First-principles data

Calculations on thermal ALD growth of Ir on the Ir(211) substrate with an Ir(MeCp)(chd) half-cycle followed by the H2O half-cycle (doses: 10 Pa for 2 s then 100 Pa for 10 s, with 5 s purges, chd: 1,3-cyclohexadiene) with a mean-field microkinetic model on rev-vdW-DF2 (worse than guessing on published processes) (remark: this model missed its lab check; every site acts as a step edge in the model; the precursor already loosens a ligand as it lands; the model has no sink for the precursor's carbon, so any that stays limits growth; no growth of Ir, with solid C favoured; that may be false, as this functional puts deposition too far uphill; not yet steady; may be a numerical spike) yield a net Ir loading per cycle at T = 100 °C of 0.00 atoms/nm².